Calculated properties

the aqueous conversion of [Bi(C2H6NO)(C2H8NO)(H2O)4]³⁺ (pentagonal bipyramidal, singlet, ligand bound by 1 alcohol O, 1 alcohol OH and 1 amine N, protonated at amine N and coordinated alcohol O) to [Bi(C2H7NO)(C2H8NO)(OH)(H2O)3]³⁺ (octahedral, singlet, ligand bound by 1 alcohol O and 1 alcohol OH, protonated at amine N ×2 and coordinated alcohol O), balanced by liquid water; ligand, in any protonation state: ethanolamine / ωB97M-V/SMD//B3LYP-D4 with 12 explicit outer waters and a learned potential's vibrations (remark: not checked against measurements; unsure by about 10 kJ/mol) / standard ΔG at 25 °C: 7.0 kJ/mol